DFT results

MACE-MPA-0 (machine-learned potential) run on cubic Ni₂As (nickel arsenide) [No. 225], (111) surface plane, film thickness 6.2 Å finished: E_surf = 0.69 J/m^2
HSE03+SOC run on tetragonal AuAl intermetallic [No. 140], (110) surface plane, film thickness 12.3 Å (remark: doubtful: it includes the strain energy of another functional's geometry) finished: E_surf = 0.76 J/m^2
r2SCAN+SOC run on trigonal ScZr₂N₃ (scandium zirconium nitride) [No. 164], (10-10) surface plane, film thickness 11.1 Å (remark: doubtful: it includes the strain energy of another functional's geometry) finished: E_surf = 3.13 J/m^2
HSE06 run on monoclinic Mg₆SSe₅ [No. 12], (010) surface plane, film thickness 17.2 Å finished: E_surf = 0.74 J/m^2
PET-OMat-S (machine-learned potential) run on rhombohedral Co₂AgCu intermetallic [No. 160], (11-20) surface plane, film thickness 7.8 Å finished: E_surf = 1.38 J/m^2
TM run on orthorhombic HfCoGe (hafnium cobalt germanide) [No. 62], (100) surface plane, film thickness 16.0 Å (remark: doubtful: it includes the strain energy of another functional's geometry) finished: E_surf = 2.65 J/m^2
r2SCAN run on cubic Co₈N (cobalt nitride) [No. 225], (111) surface plane, film thickness 12.3 Å (remark: doubtful: it includes the strain energy of another functional's geometry) finished: E_surf = 2.34 J/m^2
PBEsol run on tetragonal Co₂Pt₃Cu intermetallic [No. 123], (110) surface plane, film thickness 7.6 Å finished: E_surf = 2.43 J/m^2
r2SCAN run on orthorhombic V₂MoSi (vanadium molybdenum silicide) [No. 40], (110) surface plane, film thickness 3.8 Å finished: E_surf = 2.76 J/m^2
HSE06 run on monoclinic Cd₂HgSe₂Te [No. 8], (010) surface plane, film thickness 4.4 Å finished: E_surf = 0.17 J/m^2
SevenNet-0 (machine-learned potential) run on tetragonal SrH₄N₂ [No. 141], (110) surface plane, film thickness 9.6 Å finished: E_surf = 0.24 J/m^2
PET-OMat-S (machine-learned potential) run on MnPt2Cu6 [C2/m], (100) surface, 15.8 Å film (remark: not the ground state) finished: E_surf = 1.69 J/m^2
HSE06 run on CoPt4Ni4 [I4/mmm], (100) surface, 7.9 Å film (remark: doubtful: it includes the strain energy of another functional's geometry) finished: E_surf = 1.88 J/m^2
PET-OMat-S (machine-learned potential) run on tetragonal Au₄Cu intermetallic [No. 87], (100) surface plane, film thickness 6.4 Å finished: E_surf = 1.07 J/m^2 [measured: Cu0.2Au0.8 (alloy): mean surface energy = 1.14 J/m² (1123 K)]
PBEsol run on rhombohedral La₂Sc₃ intermetallic [No. 166], (11-20) surface plane, film thickness 6.8 Å finished: E_surf = 1.15 J/m^2
HSE06 run on orthorhombic LiO₃ (lithium oxide) [No. 44], (010) surface plane, film thickness 9.9 Å (remark: doubtful: it includes the strain energy of another functional's geometry) finished: E_surf = 0.42 J/m^2
PBEsol run on orthorhombic MgHg₂Te₃ (magnesium mercury telluride) [No. 36], (100) surface plane, film thickness 13.7 Å finished: E_surf = 0.14 J/m^2
r2SCAN run on monoclinic Au₃CuIn intermetallic [No. 14], (001) surface plane, film thickness 8.3 Å finished: E_surf = 0.87 J/m^2
PBEsol run on tetragonal ordered ZnS₀.₄Te₀.₆ [No. 119], (100) surface plane, film thickness 8.2 Å finished: E_surf = 0.34 J/m^2
vdW-DF run on rhombohedral LaIrAl₂ intermetallic [No. 160], (11-20) surface plane, film thickness 8.7 Å (remark: doubtful: it includes the strain energy of another functional's geometry) finished: E_surf = 1.24 J/m^2
vdW-DF3-opt2 run on cubic HfNiGe (hafnium nickel germanide) [No. 216], (110) surface plane, film thickness 10.2 Å (remark: doubtful: it includes the strain energy of another functional's geometry) finished: E_surf = 2.42 J/m^2
optB88-vdW run on tetragonal K₂CdSnS₄ (potassium cadmium tin sulfide) [No. 121], (001) surface plane, film thickness 6.7 Å (remark: doubtful: it includes the strain energy of another functional's geometry) finished: E_surf = 0.83 J/m^2
r2SCAN run on trigonal UBi₂O₆ (uranium bismuth oxide) [No. 164], (11-20) surface plane, film thickness 7.7 Å finished: E_surf = 0.52 J/m^2
GAM run on monoclinic Zn₅S₂SeTe₂ [No. 8], (010) surface plane, film thickness 8.1 Å (remark: doubtful: it includes the strain energy of another functional's geometry) finished: E_surf = 0.20 J/m^2
LDA run on rhombohedral Bi₂AsTe [No. 166], (10-10) surface plane, film thickness 7.8 Å (remark: doubtful: it includes the strain energy of another functional's geometry) finished: E_surf = 0.50 J/m^2
WC run on orthorhombic TiMo₃ intermetallic [No. 65], (010) surface plane, film thickness 9.0 Å (remark: doubtful: it includes the strain energy of another functional's geometry) finished: E_surf = 2.78 J/m^2
PET-OMat-S (machine-learned potential) run on CaMnOS [Cmc21], (100) surface, 9.4 Å film (remark: not the ground state) finished: E_surf = 0.78 J/m^2
PBEsol run on wolframite-type ScNbO₄, (010) surface plane, film thickness 17.0 Å (remark: doubtful: the cells may differ in a second way, such as a distortion that only some of them made, so their differences needn't come from the stated change) finished: E_surf = 0.86 J/m^2
LDA run on GaAl4PAs4 [Imm2], (100) surface, 4.0 Å film (remark: doubtful: it includes the strain energy of another functional's geometry) finished: E_surf = 0.79 J/m^2
PET-OMAD-S (machine-learned potential) run on hexagonal Sc₂HfZn₆ intermetallic [No. 191], (10-10) surface plane, film thickness 12.9 Å finished: E_surf = 1.56 J/m^2
r2SCAN run on orthorhombic TiPtGe₂ (titanium platinum germanide) [No. 26], (010) surface plane, film thickness 12.9 Å finished: E_surf = 1.41 J/m^2
r2SCAN+SOC run on rhombohedral Sr₂AsCl [No. 166], (11-20) surface plane, film thickness 8.9 Å (remark: doubtful: it includes the strain energy of another functional's geometry) finished: E_surf = 0.71 J/m^2